DFT results

1. added Sr atom in hydrogenated amorphous silicon carbide with 42% H (SiC:H), EF = Eg/2 above the VBM: DD-PBE0 on r2SCAN geometries (remark: not checked against measurements; the glass is a bond-switching model; no lower charge was tried) ground-state charge state 0.00 e
2. the reaction O3* → O2* + O* on Ir(211) precovered with 9.1 O per nm², 1.09 nm² cell: harmonic transition-state theory on rev-vdW-DF2 (remark: this method missed its lab check on clean surfaces' barriers; the layer rearranges into a higher form than its reference, and a lower one may exist; an adsorbed state may be short-lived; it may split as it lands; the layer has a lower arrangement that the search missed; the search may have missed a lower arrangement of the layer; no saddle, as the path falls straight to the products) lg(k_fwd/s⁻¹) at 200 °C 10.0, lg(k_fwd/s⁻¹) at 300 °C 10.3, lg(k_fwd/s⁻¹) at 400 °C 10.6
3. a-HfO₂ on monolayer WS₂, O atom (bonded to 1 O at 1.46 Å and 2 Hf at 2.25 to 2.26 Å; 0.0 Å from the defect's centre; 1.5 Å into the amorphous HfO2 from the interface) at an O dangling bond (backed by three Hf) (charge +1; 1.5 Å into the amorphous HfO2 from the interface) in a stack: r2SCAN ΔSCF on HSE06+D3(BJ) geometries (remark: atoms' shifts narrowly missed their lab check; one small model of the interface; the defect has rebonded away from its first site) O 1s CLS vs. mean BE inside defect-free a-HfO₂ 2.44 eV
4. hydroxyl-covered monoclinic HfO₂(001) with a bridging OH density of 7.6 × 10¹⁴ cm⁻², C atom (bonded to 3 H and C) of intact adsorbed EtSH, surface coverage 0.95 nm⁻²: HSE06 ΔSCF on r2SCAN+rVV10 geometries (remark: its lab check passed, but had no case like this) EB(C 1s) (adsorbate-free surface E_vac = 0, calibrated to one experimental line) 290.46 eV
5. beta-Ga₂O₃ (space group C2/m), vanadium-for-gallium substitution, Ga site, CN = 4 (O), d_avg = 1.84 Å, M = 0 μB (q = +2), 1 μB (q = +1), metastable at q = +1: HISS generalized coordinate change ΔQ, charge states +2/+1 2.08 amu^½ Å, largest shift in atomic position between the relaxed +2 and +1 charge states 0.17 angstrom
6. ZrHfO₄ (space group Pc), (La_Zr + V_O) complex, O site, CN = 1 Hf + 2 Zr, ⟨d⟩ = 2.11 Å, M = 0 μB (q = -1) and 1 μB (q = -2): HISS (remark: one charge is never the lowest (negative U); such values missed their lab check) Franck–Condon energy EFC in final charge state -1, from the ground-state geometry of initial charge state -2 0.94 eV, Huang-Rhys parameter for charge state -1, from the relaxed geometry of charge state -2 24, ħω_eff, charge state q = -1, along the -1/-2 configuration coordinate 32 meV, Franck–Condon energy EFC in final charge state -2, from the ground-state geometry of initial charge state -1 0.82 eV, Huang-Rhys parameter for charge state -2, from the relaxed geometry of charge state -1 21, ħω_eff, charge state q = -2, along the -1/-2 configuration coordinate 31 meV
7. surface step Al(C₂H₅)₃(ads) → Al(C₂H₅)₂(ads) + C₂H₅(ads) on Al/Ni-terminated NiAl(110) with a preadsorbed acac coverage of 1.2 nm⁻², 1.64 nm² cell, acac: acetylacetonate: optB88-vdW//rev-vdW-DF2 (remark: the same calculation in rev-vdW-DF2 missed its lab check on clean surfaces' barriers) forward activation barrier from the adsorbed reactant 0.39 eV, transition-state energy referenced to the vapor-phase reactant -1.02 eV
8. wurtzite GaN (space group P6₃mc), (Be_Ga + Be_Ga) complex, ground-state configuration in each charge state: HSE06 (remark: the pair may not be bound; not checked against measurements) shift of the defect formation energy on -1.5% hydrostatic volume change, q = -2, Fermi level pinned at the valence band maximum -251 meV, shift of the defect formation energy on +1.5% hydrostatic volume change, q = -2, Fermi level pinned at the valence band maximum 231 meV, strain-induced shift in formation energy under -2% in-plane biaxial strain on (001), q = -2, EF = E_VBM -683 meV, strain-induced shift in formation energy under +2% in-plane biaxial strain on (001), q = -2, EF = E_VBM 279 meV, formation energy at -1% strain under [100] uniaxial stress relative to the unstrained crystal, charge state -2, energetically most favourable orientation, Fermi level at the valence band maximum -185 meV, formation energy at +1% strain under [100] uniaxial stress relative to the unstrained crystal, charge state -2, energetically most favourable orientation, Fermi level at the valence band maximum 25 meV